DFT results

compound, space group, case, method, ionization potential [eV]
Pa3LiO8, "I4/mmm, No. 139", (112) face, r2SCAN, 6.97
RuPSe, "P21/c, No. 14", (100) face, r2SCAN, 5.50
HfCu2I6, "P21/c, No. 14", (100) face, r²SCAN+D4, 5.73
BaMgHfSe4, Pnma, (001) surface, r2SCAN, 4.99
zinc metagermanate, "P3112, No. 151", (0001) face, r2SCAN, 6.69
germanium disulphide, "I-43m, No. 217", (100) face, r²SCAN+rVV10, 6.46
Ta3IrLa2O12, "P21, No. 4", (001) face, r2SCAN, 4.17
NiBF5, "Pnma, No. 62", (011) face, r²SCAN+U+rVV10, 9.43
In14Cd9GeS32, "C2/m, No. 12", (110) face, r2SCAN, 6.20
Sc2CuCsSe4, "Cmcm, No. 63", (130) face, r²SCAN+rVV10, 4.37
lanthanum sulfoiodide, "Pbca, No. 61", (100) face, r2SCAN, 6.50
AgCaAsO4, "Cmcm, No. 63", (112) face, r2SCAN, 5.84
Na2SiS3, "Cmc21, No. 36", (100) face, r2SCAN, 5.09
MgSi4C4O, P-3m1, (0001) surface, r²SCAN+rVV10, 3.03
SnGe2, "I41/amd, No. 141", (112) face, r2SCAN, 4.65
La2SrO4, "R-3m, No. 166", (01-15) face, r²SCAN+rVV10, 4.71
Be2SiS2Cl4, "Ibam, No. 72", (100) face, r2SCAN, 6.53
calcium monotelluride, "P63/mmc, No. 194", (11-24) face, r2SCAN, 4.72
HfCd2O4, "P4122, No. 91", (110) face, r2SCAN, 5.70
Cs2Cd2Te2S, C2/m, (001) surface, r²SCAN+rVV10, 3.84
TaLi3Te4, "P-43m, No. 215", (100) face, r²SCAN+rVV10, 4.58
In4Cd2Li3NaS10, "P21, No. 4", (100) face, r²SCAN+rVV10, 5.98
ZnHgAs2P2, "P21/c, No. 14", (100) face, r2SCAN, 4.51
Pt2In2O7, Fd-3m, (110) surface, r²SCAN+U, 6.17
ordered In0.2Al0.8N, "I-4, No. 82", (120) face, r2SCAN, 5.57
CaCs4H4S, "I4/m, No. 87", (310) face, r²SCAN+rVV10, 2.95
monoclinic nickel tungsten oxide, -, (010) face, r²SCAN+U, 6.96
HfTiO4, P2/c, (11-1) surface, r2SCAN, 7.41
TaCu2TlS4, "Ama2, No. 40", (010) face, r2SCAN, 5.24
BaZn(CN2)2, I-42d, (102) surface, r2SCAN, 5.09
BeGeO3, R-3c, (01-18) surface, r2SCAN, 7.79
Nb2Ba7O12, "P2/c, No. 13", (100) face, r2SCAN, 3.79